According to PBE+D3(BJ), cinnabar-type mercuric selenide has a lowest zone-center optical phonon frequency (negative if imaginary) of 28.31 1/cm.
At the PET-OMat-S+D3(BJ) (machine-learned potential) level, Mg$_{2}$SnSiN$_{4}$ [I$\bar{4}$] (+1.5% strain along [100], no Poisson relaxation) shows a lowest zone-center optical phonon frequency (negative if imaginary) of 220.5 1/cm.
At the PET-OMat-S (machine-learned potential) level, Nb$_{4}$CN$_{3}$ [Pm$\bar{3}$m] shows a lowest zone-center optical phonon frequency (negative if imaginary) of -241.1 1/cm.
At the DFT-PBE level, wurtzite ZnS [P63mc] shows a lowest zone-center optical phonon frequency (negative if imaginary) of 67.52 1/cm.
According to PET-OMat-S (machine-learned potential), RhCo$_{2}$ [C2/m] has a lowest zone-center optical phonon frequency (negative if imaginary) of 74.07 1/cm.
At the SevenNet-l3i5 (machine-learned potential) level, KLuIrO$_{4}$ [I4mm] shows a lowest zone-center optical phonon frequency (negative if imaginary) of -114.1 1/cm.
According to DFT-PBEsol, KLiH2S2 [P-4m2, No. 115] (at 8 GPa) has a lowest zone-center optical phonon frequency (negative if imaginary) of -383.5 1/cm.
At the revPBE level, Zn$_{2}$SeTe [P3m1] shows a lowest zone-center optical phonon frequency (negative if imaginary) of 46.35 1/cm.
At the PBE+D3(BJ) level, NaAuTe [P6$_{3}$/mmc] shows a lowest zone-center optical phonon frequency (negative if imaginary) of -34.38 1/cm.
According to DFT-r2SCAN, RbNiCl$_{3}$ (rubidium nickel trichloride) [P6$_{3}$/mmc] ((0001) in-plane biaxial strain of -2.25%, no out-of-plane cell relaxation) has a lowest zone-center optical phonon frequency (negative if imaginary) of 48.39 1/cm.
According to DFT-PBEsol, BaSrTi$_{2}$O$_{6}$ (BST 50/50) [Amm2] has a lowest zone-center optical phonon frequency (negative if imaginary) of -50.86 1/cm, a one-third of the trace of the high-frequency dielectric tensor of 6.172 and a n$_{avg}$ (long-wavelength limit, mean over directions) of 2.484. When Ba0.5Sr0.5TiO3 (alloy, Pm-3m) is measured, the electronic permittivity is 5.72 (298 K, square of refractive index, film deposited at 40% OMR, refractive index squared) and the refractive index is 2.37 (film, at 600 nm, 298 K).
According to rev-vdW-DF2, Bi2O2Se [R3m] has a lowest zone-center optical phonon frequency (negative if imaginary) of -29.90 1/cm.
At the MACE-MPA-0 (machine-learned potential) level, Hf$_{2}$GeSiO$_{8}$ [I$\bar{4}$] shows a lowest zone-center optical phonon frequency (negative if imaginary) of 131.3 1/cm.
According to MACE-MPA-0 (machine-learned potential), rocksalt hafnium monocarbide ((110)-plane biaxial strain: +3%) has a lowest zone-center optical phonon frequency (negative if imaginary) of 302.1 1/cm.
At the DFT (LDA) level, Pt$_{2}$Ga [P$\bar{6}$2m] shows a lowest zone-center optical phonon frequency (negative if imaginary) of 47.81 1/cm.
At the DFT-PBEsol level, BaCaF4 [R-3m] (on the lattice of SrCaF4) shows a lowest zone-center optical phonon frequency (negative if imaginary) of 98.81 1/cm, a one-third of the trace of the high-frequency dielectric tensor of 2.495, a n$_{avg}$ (long-wavelength limit, mean over directions) of 1.580 and a birefringence Δn (n$_{e}$ − n$_{o}$) of 0.006.
According to PET-OMat-S (machine-learned potential), Fe$_{3}$MnB$_{2}$ [Fmm2] has a lowest zone-center optical phonon frequency (negative if imaginary) of 132.5 1/cm.
According to DFT-r2SCAN, WZ gallium(III) arsenide ((0001)-plane biaxial strain: -2.4%) has a lowest zone-center optical phonon frequency (negative if imaginary) of 60.07 1/cm.
At the DFT-PBEsol level, HgZnSe$_{2}$ [P3m1] (+1% [0001] uniaxial strain) shows a lowest zone-center optical phonon frequency (negative if imaginary) of 29.56 1/cm.
According to PBE+D3(BJ), WMoO$_{4}$ [P$\bar{6}$m2] has a lowest zone-center optical phonon frequency (negative if imaginary) of 24.34 1/cm.
According to revTPSS, PbSnSTe [P4/mmm] has a lowest zone-center optical phonon frequency (negative if imaginary) of -116.6 1/cm.
At the DFT-PBEsol level, MgCdZn$_{2}$O$_{4}$ [P3m1] shows a lowest zone-center optical phonon frequency (negative if imaginary) of 46.49 1/cm.
At the MACE-MPA-0 (machine-learned potential) level, CaBaO2 [No. 123] shows a lowest zone-center optical phonon frequency (negative if imaginary) of -178.7 1/cm.
According to SevenNet-0 (machine-learned potential), Pb$_{2}$SnHfO$_{6}$ [R3m] has a lowest zone-center optical phonon frequency (negative if imaginary) of -88.63 1/cm.
At the DFT-PBE level, β-quartz silicon dioxide (remark: doubtful) shows a lowest zone-center optical phonon frequency (negative if imaginary) of -56.77 1/cm.
At the PET-OMAD-S (machine-learned potential) level, GeSi$_{5}$ [P$\bar{3}$m1] shows a lowest zone-center optical phonon frequency (negative if imaginary) of 52.18 1/cm.
According to rigid-ion Morse (force field), Al$_{2}$GeO$_{5}$ [Pnma] has a lowest zone-center optical phonon frequency (negative if imaginary) of 90.64 1/cm.
According to PET-OMAD-S+D3(BJ) (machine-learned potential), Hf$_{3}$S$_{5}$Se [P3m1] has a lowest zone-center optical phonon frequency (negative if imaginary) of 27.23 1/cm.
According to DFT-PBE, HgCdSe$_{2}$ [P3m1] (under 4 GPa) has a lowest zone-center optical phonon frequency (negative if imaginary) of 17.81 1/cm.
According to DFT-PBE, InLiO [P4/mmm] has a lowest zone-center optical phonon frequency (negative if imaginary) of 78.35 1/cm.
At the PET-OMat-S+D3(BJ) (machine-learned potential) level, Sc$_{2}$GaAlN$_{4}$ [P4/mmm] shows a lowest zone-center optical phonon frequency (negative if imaginary) of 116.1 1/cm.
According to PET-OMat-S (machine-learned potential), Co$_{2}$CS [Pmn2$_{1}$] has a lowest zone-center optical phonon frequency (negative if imaginary) of 121.0 1/cm.